DFT results

Formula  Space group  System  Functional  Remark  Result
monoclinic In2Ba6O  P21/c  neutral O-site vacancy (VO), 36-atom cell, from the pure elements  HSE06  doubtful: it includes the strain energy of another functional's geometry  formation energy 5.14 eV
rhombohedral WNb3(0001) surface  R-3m  4.6 Å film  HISS  doubtful: it includes the strain energy of another functional's geometry  surface energy 3.01 J/m²
Au3Ag  P63/mmc  (0001) surface, 4.8 Å film  SevenNet-l3i5 (machine-learned potential)  -  surface energy 0.70 J/m²
hexagonal GaAuSc  P63/mmc  -  r²SCAN  -  formation energy -0.80 eV per atom